[DFT-PBEsol] cubic gold (Fm-3m), shear plane (110), shear direction [1-10], remaining stresses zero (remark: so low a stress is rough, and there may be a later peak): shear stress (true) at 15.8% applied shear strain = 0.92 GPa, shear stress (true) at 17.5% applied shear strain = 0.88 GPa, shear stress (true) at 21% applied shear strain = 0.76 GPa